Calculated properties

| compound | system | method | remark | eigenvalue of A(²⁹Si) closest to zero [MHz] | median-magnitude eigenvalue of A(²⁹Si) [MHz] | largest-magnitude principal value of the ²⁹Si hyperfine tensor [MHz] |
|---|---|---|---|---|---|---|
| Si-I | Ge at a substitutional site next to C in an interstitial position, charge -1, spin 1/2, about Cs symmetry, nucleus: Si with 4 Si at 2.37 to 2.44 Å, 3.37 Å from the atom with the most spin | HSE06 | the isotropic part lacks core polarization | -51.7 | -57.5 | -60.1 |